First-principles data

| Formula | Space group | Functional | Average volume per atom [Å3/atom] |
|---|---|---|---|
| Mg3In | Fm-3m | DFT-r2SCAN | 22.1 |